First-principles data

formula, system, functional, remark, log10 of the uptake rate ratio of W(110) to SiO2 at 150 °C, log10 of the uptake rate ratio of W(110) to SiO2 at 250 °C, log10 of the uptake rate ratio of W(110) to SiO2 at 350 °C
W(110) (clean) vs. a-SiO2 (4.1 OH nm⁻²), "initial uptake of tetrakis(ethylmethylamido)hafnium with no inhibitor, precursor at 10 Pa", transition-state theory on optB88-vdW//r2SCAN+rVV10 (no better than guessing on published processes), "r2SCAN+rVV10 missed its lab check on sticking probabilities; first steps on ideal surfaces, not a film's selectivity; one patch of a glass that a learned potential made; the slab has a lower form; this approach missed its lab check on selectivity; uptake on SiO2 may be too high; uptake on W(110) may be too high", 0.0, 0.0, 0.0